formula & case & functional & remark & transition-state energy relative to the separated reactants [eV] & activation barrier from the adsorbed state [eV] & change in transition-state energy on inhibition, inhibited minus uninhibited, most favourable site on each surface [eV] & reaction energy with the products still adsorbed, referenced to the separated reactants [eV] & ΔE, separated reactants → separated products [eV] \\
\hline
amorphous SiO2 with 4.1 OH per nm² & reaction O-H* + HfCpCl3 → O-HfCl3* + CpH (HfCpCl3 = trichloro(cyclopentadienyl)hafnium) at a full inhibitor layer of (dimethylamino)trimethylsilane (bound by SiMe3(NMe2) + H* → SiC3H9* + C2H7N; 2.8 per nm²), less one molecule per cell,, 1.45 nm² cell & r2SCAN+rVV10 & not checked against measurements; one patch of a glass that a learned potential made; the slab has a lower form & 0.71 & 1.46 & 0.73 & -0.40 & 0.09 \\